[r²SCAN+rVV10] AgIrF6 (space group R-3): ρ_calc = 6.31 g/cc, cohesion energy = 3.62 eV/atom, DOS(EF) = 0.414 per eV per atom
[r²SCAN] Cs4 Si5 (space group Cm), spin polarization neglected: theoretical energy band gap = 0.87 eV
[r²SCAN+rVV10] Br2 Cl2 Fr2 Pd1 (space group I4/mmm): theoretical energy band gap = 0.60 eV
[r²SCAN] B1 C1 Th1 (space group C2/m): ρ_calc = 9.25 g/cc, energy relative to competing phases = 6 meV/atom, cohesion energy = 7.16 eV/atom, DOS(EF) = 0.35 per eV per atom [lab value: B1 C1 Th1 (P4122): density = 9.47 g/cm³ (from unit cell)]
[r²SCAN+U+rVV10] vanadium(III) fluoride (space group Fd-3m): total magnetic moment per atom = 0.50 Bohr magnetons per atom
[DD-RSH-CAM with spin-orbit coupling] Au2 Cs4 O1 (space group I-42m): theoretical energy band gap = 1.87 eV
[r²SCAN] Bi1 F6 Lu1 (space group P-6): r2SCAN-calculated ε_inf = 2.77
[rev-vdW-DF2] lutetium oxyfluoride (space group R-3m): formation energy per atom = -3.85 eV/atom
[r²SCAN] ScB2CO6 (space group P-1): r2SCAN-calculated ε_inf = 3.02
[r²SCAN] Al2 Cr1 (space group I4/mmm): largest atomic magnetic moment = 2.25 Bohr magnetons, magnetisation μ0M = 0.00 T, absolute DOS spin polarization at EF = 0.0 %, magnetic energy difference ΔE = E_other − EFM (lowest-energy other order) = -60 meV per magnetic atom
[r²SCAN+rVV10] Br2 C1 Co1 O2 (space group I-42d): mean atomic volume = 22.4 Å^3/atom
[r²SCAN+rVV10] Cu1 In5 Po8 (space group P-42m): formation energy per atom = -0.22 eV/atom